PBEsol gives PS2Se2Tl in C2, no. 5 a hole mass (harmonic mean over directions) of 0.481 m_e, a shear modulus (Hill average) of 10.03 GPa, a Young's modulus (Hill average) of 25.61 GPa, a Poisson's ratio (Hill average) of 0.277 and a longitudinal speed of sound in a polycrystal of 2.590 km/s.

rev-vdW-DF2 gives Hf3S4SeTe in P1, no. 1 a volume of 24.6 Å³/atom.

MACE-MPA-0 (machine-learned potential) gives intermetallic Sr2PtAl in R3m, no. 160 ([11-20] axis strained uniaxially by +1%) a volume of 34.1 Å³/atom.

r2SCAN predicts that lutetium indium sulfide (Lu3InS6) in R3, no. 146 (lattice parameters set to Y3InS6 values) has a mean distance to the nearest neighbour of 2.667 Å and a mean distance from the Lu site to its 6 nearest neighbours of 2.725 Å.

rVV10 gives STe3W2 in P-3m1, no. 164 (remark: doubtful: the gap is so narrow that the bands may be crossed or inverted) a calculated smallest direct gap of 0.912 eV.

PET-OMat-S (machine-learned potential) predicts that intermetallic ScHfIr2 in I4/mmm, no. 139 has a volume of 17.2 Å³/atom.

HSEsol predicts that intermetallic CaLaAgGa in F-43m, no. 216 (remark: without LO-TO splitting) has a highest zone-center phonon of 175 cm-1.

HSE06 gives intermetallic Ag3NiAl4 in P4/mmm, no. 123 a lowest optical phonon at the zone centre (negative if imaginary) of 36.42 cm⁻¹.

MACE-MPA-0 (machine-learned potential) gives intermetallic HfMn2Cu2Zn in Imm2, no. 44 a shear modulus (Hill average) of 54.75 GPa, a Young's modulus (Hill average) of 143.9 GPa, a highest zone-centre vibration of the computed cell of 298.9 cm⁻¹, a Poisson's ratio (Hill average) of 0.314, a longitudinal speed of sound in a polycrystal of 4.566 km/s and a transverse speed of sound in a polycrystal of 2.378 km/s.

r2SCAN gives TaCoRh in C2/m (-1% biaxial strain in the (001) plane) a density of states within about 0.2 eV of the Fermi level of 0.685 states/eV per atom, an energy relative to the unstrained cell of 3.918 meV/atom and a mean in-plane stress, positive in tension of -4.696 GPa.

PBEsol predicts that AsB7N6 in R3m, no. 160 (remark: without LO-TO splitting) has a highest zone-center phonon of 1255 cm-1.

TASK gives GeMoSi in P3212, no. 153 ((0001) biaxial strain, ε_∥ = +1.5%, ε_⊥ = 0) (remark: doubtful: the gap is so narrow that the bands may be crossed or inverted) a calculated band gap of 0.14 eV.

HISS+SOC predicts that BaSrFe4P2As2 in Amm2 has a volume of 17.6 Å³/atom.

PBEsol predicts that cesium sodium chromium chloride (CsNaCrCl6) in P312, no. 149 (lattice parameters set to CsNaMoCl6 values) has a density of states within about 0.2 eV of the Fermi level of 0.839 states/eV per atom, a spin polarisation near the Fermi level of 99.94 % and a largest spin moment on one atom of 1.986 μB.

PBEsol predicts that omega-phase Ti ([1-100] axis strained uniaxially by -1.2%) has a mean Fermi velocity of 2.348 10⁵ m/s, an energy relative to the unstrained cell of 1.187 meV/atom and a uniaxial stress, positive in tension of -1.923 GPa.

PBEsol gives intermetallic ScLa2Zn3 in P4/mmm, no. 123 a volume of 22.4 Å³/atom.

r2SCAN predicts that indium scandium nitride (In2Sc3N5) in C2/m, no. 12 has a volume of 11.9 Å³/atom.

HSE06 gives SnSiO4 in Cmmm a calculated smallest direct gap of 4.159 eV.

RPA@r2SCAN predicts that magnesium niobium boride (MgNb2B6) in P6/mmm, no. 191 has a formation energy of -0.61 eV/atom.

PBEsol predicts that AsB2Ga2Sb3 in R3m, no. 160 has a lowest optical phonon at the zone centre (negative if imaginary) of 43.32 cm⁻¹.

PBEsol gives cadmium zinc telluride (Cd3ZnTe4) in P3m1, no. 156 a hole mass (harmonic mean over directions) of 0.170 m_e, a shear modulus (Hill average) of 15.16 GPa, a Young's modulus (Hill average) of 40.66 GPa, an elastic constant C11 of 62.59 GPa and an elastic constant C12 of 33.60 GPa.

HSE06 gives AlGa2N2P in Cm, no. 8 a formation energy of -0.60 eV/atom.

PBEsol gives AlGeHf2Si in Cm, no. 8 a volume of 16.9 Å³/atom.

r2SCAN-L predicts that RhCu2Al3 in P4/mmm has a calculated band gap of 0.00 eV.

PBEsol predicts that Au2Cs2Se3TeZn2 in Cm, no. 8 has a bulk modulus of 21 GPa.

PBEsol gives palladium nickel silicide (PdNiSi) in P42/mmc, no. 131 (remark: without LO-TO splitting) a highest zone-center phonon of 409 cm-1.

r2SCAN+D3(BJ) gives AsCl4P3Te4 in P3m1, no. 156 (remark: doubtful: it relaxed to a cell whose proportions differ from the given one's by over 8%) a formation energy of -0.26 eV/atom.

PET-OMat-S (machine-learned potential) predicts that AsNa3Sb2Sr3 in P-62m, no. 189 (at 6 GPa) has a volume of 26.7 Å³/atom.

HSE12s gives barium phosphide (Ba2P) in Pnnm, no. 58 a lowest optical phonon at the zone centre (negative if imaginary) of 19.93 cm⁻¹.

PBEsol gives GePd2Si in P4mm, no. 99 a volume of 14.7 Å³/atom.

PBEsol gives CdS7SeZn7 in P3m1, no. 156 a hole mass (harmonic mean over directions) of 0.432 m_e, a shear modulus (Hill average) of 30.38 GPa, a Young's modulus (Hill average) of 80.10 GPa, an elastic constant C11 of 115.9 GPa and an elastic constant C12 of 55.77 GPa.

vdW-DF-cx gives silver copper gold antimonide (Ag2CuAuSb2) in P-4m2, no. 115 a volume of 20.0 Å³/atom.